DFT results

Task: estimate the DFT (LDA) result for a parallel bilayer of CdI2-type CaCl2 sliding from AbC AbC to AbC BcA stacking (sites lettered from the bottom, anions in capitals) (remark: not checked against measurements).
Answer: lattice constant (fixed at the lone layer's) 3.986 Å, sliding barrier (out of AbC BcA stacking) 24.55 meV per unit cell, sliding barrier per area (out of AbC BcA stacking) 1.784 meV/Å², sliding barrier (out of AbC AbC stacking) 9.59 meV per unit cell and peak interlayer shear stress (out of AbC BcA stacking) 362 MPa

Task: estimate the LAK on r2SCAN geometries result for a Ga atom (bonded to 5 O at 1.87 to 2.23 Å) in amorphous Ga-Zn-O with Ga:Zn = 5:1 (quenched sample no. 8, free of defects) (remark: such values missed their lab check; a learned potential made the glass).
Answer: quadrupole coupling C_Q of ⁷¹Ga -14.3 MHz

Q: What does r2SCAN+rVV10 give for initially bare α-Al2O3(1-102), after replacing 0.8 O per nm² by S (1.22 nm² surface cell) (remark: from a provisional projection)?
A: The mean ICOHP of the intact back bonds to O before the modification (surface Al bonded to 1 S of the added atoms) is -4.73 eV and the mean ICOHP of the intact back bonds to O after the modification (surface Al bonded to 1 S of the added atoms) is -4.58 eV.

Q: What does rev-vdW-DF2 give for F_S–V_S complex with both defects in the same S plane of free-standing monolayer 2H-WS$_2$ (remark: not checked against measurements)?
A: The binding energy (positive if they attract) (between neutral defects) is 0.21 eV.

Task: estimate the ωB97M-V//ωB97X-D3(BJ) result for the gas-phase dissociation VCl3(NHtBu)⁻ → VCl3 + NHtBu⁻ (remark: not checked against measurements).
Answer: dissociation energy at 0 K 5.27 eV

Task: estimate the r2SCAN+rVV10//rev-vdW-DF2 result for Ni(CH2CHCH2)Cp adsorbed on Ni/Si-terminated NiSi(111) precovered with 2.6 Si per nm² (1.16 nm² cell) (remark: the same calculation in rev-vdW-DF2 missed its lab check on clean surfaces; it binds differently on the clean surface).
Answer: change in adsorption energy from the clean surface (positive if weaker) 0.14 eV

Task: estimate the r2SCAN+rVV10 result for GaN with dual cation substitution by Zn (16.7%) and Hf (16.7%) in the layered-hexagonal (h-BN-type) phase, layers held planar (-2% biaxial strain relative to the wurtzite phase's (0001) plane, one Ga$_{32}$Zn$_8$Hf$_8$N$_{48}$ SQS cell).
Answer: effective coordination number of Ga 3.1, mean bond length of Ga 1.837 Å, effective coordination number of Zn 3.0, mean bond length of Zn 1.888 Å, effective coordination number of Hf 4.1 and mean bond length of Hf 2.025 Å

Q: What does r2SCAN+rVV10 give for a shorted capacitor of tetragonal (P4mm) PbZr0.5Ti0.5O3 (001) between TiN(001) electrodes (17 cation planes thick, ending in (Zr,Ti)O2, ordered alloy, rock-salt TiN strained to fit the film, abrupt single-domain model, at the interface that the polarization points toward) (remark: not checked against measurements; the electrode is strained by up to 5.5%)?
A: The areal density of contacts from the film's Ti to the electrode's N is 3.1 per nm², the shortest length of contacts from the film's Ti to the electrode's N is 2.04 Å, the mean length of contacts from the film's Ti to the electrode's N is 2.04 Å, the areal density of contacts from the film's Zr to the electrode's N is 3.1 per nm², the shortest length of contacts from the film's Zr to the electrode's N is 2.17 Å and the mean length of contacts from the film's Zr to the electrode's N is 2.17 Å.

Task: estimate the transition-state theory on RPBE//r2SCAN+rVV10 result for the reaction O-Zr(MeCp)2(OMe)* + O3 → O-Zr(MeCp)(OMe)(MeCpO3)* (oxidant's insertion; following O-H* + Zr(MeCp)2Me(OMe) → O-Zr(MeCp)2(OMe)* + CH4; the grafted Zr is bonded to one O of the surface) on hydroxylated α-cristobalite SiO$_2$(101) with 4.9 single silanols per nm² (1.63 nm² surface cell) (remark: not checked against measurements; one determinant describes ozone poorly; this method's largest rise lies between other states).
Answer: log10 of the rate of crossing the barrier in s⁻¹ (from the gas at 1 Torr, per free site, 100 °C) 0.8, log10 of the rate of crossing the barrier in s⁻¹ (from the gas at 1 Torr, per free site, 200 °C) 0.8, log10 of the rate of crossing the barrier in s⁻¹ (from the gas at 1 Torr, per free site, 300 °C) 0.8 and log10 of the rate of crossing the barrier in s⁻¹ (from the gas at 1 Torr, per free site, 400 °C) 0.8

Q: What does TASK give for V on Si's site with added H near the interface of nitrided SiO2 on the polar faces of 4H-SiC (Si-face 4H-SiC(0001)/nitrided SiO$_2$ interface 1, 3.1 Å on the 4H-SiC side) (remark: one site in one model; shallow levels aren't counted)?
A: The stable charge with the Fermi level at the VBM of 4H-SiC is 2 e and the stable charge with the Fermi level at the CBM of 4H-SiC is -2 e.

Task: estimate the LAK on r2SCAN geometries result for a Zn atom (bonded to 4 O and 1 H; to 4 O without the defect; 1.96 Å from the defect) at interstitial H (charge -1; as H on metal; nearest metals Zn at 1.7 Å, Zn at 2.0 Å, In at 2.0 Å, In at 2.8 Å and Zn at 3.3 Å) in amorphous In-Zn oxide (In:Zn = 1:2) (remark: such values missed their lab check; a learned potential made the glass; it may ionize in a larger cell; usually not the lowest form at this charge).
Answer: quadrupole coupling C_Q of ⁶⁷Zn -18.8 MHz

Task: estimate the r2SCAN+rVV10 result for a single Co adatom on Cu(100) with a quarter monolayer of C (remark: the added element's arrangement is assumed).
Answer: distance to the nearest C atom (at its lowest site) 1.88 Å, height above the clean surface's outermost atom (at its lowest site) 1.34 Å, Bader charge (at its lowest site) 0.46 e and magnitude of its Hirshfeld spin moment (at its lowest site) 2.01 μB

Q: What does ωB97X-D3(BJ) give for the reactant complex of the gas-phase protolysis WH2Cp2 + CH3CH(CH3)OH → WH(CH3CH(CH3)O)Cp2 + H2 (singlet state)?
A: The entropy at 298 K and 1 bar relative to the separated reactants is -167.2 J/(mol K) and the total Hirshfeld charge on the first reactant's atoms is 0.06 e.

Q: What does r2SCAN + transition-state theory with a kT/h prefactor give for a Si dangling bond (backed by two Si and one Ge, a centre of the Pb family) near the interface of SiO$_2$ on Si$_{0.5}$Ge$_{0.5}$(001) coherently strained to Si (0.9 Å into the Si0.5Ge0.5 from interface 1, total charge 0, reaction: Si-H + H2O → Si-OH + H2) (remark: one path at one site in one model; the reactants have a lower arrangement; not checked against measurements)?
A: The log10 of the zero-point-corrected forward rate per second (at 125 °C) is -2.5 and the log10 of the zero-point-corrected forward rate per second (at 400 °C) is 4.0.

Q: What does r2SCAN+rVV10 give for H2O2 adsorbed on bare monoclinic HfO2(001) (coverage 0.95 per nm², intact) (remark: the surface is metastable, as it has a lower form; at best metastable, as a reacted form is lower in r2SCAN+rVV10; a bond of the surface opens)?
A: The adsorption energy (negative if bound) is -1.80 eV.

Q: What does r2SCAN+rVV10 give for B$_2$H$_6$ on the rutile SnO$_2$ (110) surface, bare (intact molecule, surface coverage 0.78 nm^-2) (remark: at best metastable, as a reacted form is lower in r2SCAN+rVV10)?
A: The deformation energy of the surface is 0.08 eV, the deformation energy of the adsorbate is 0.04 eV, the interaction energy of the deformed adsorbate and surface is -0.97 eV and the nonlocal dispersion term of the adsorption energy is -0.26 eV.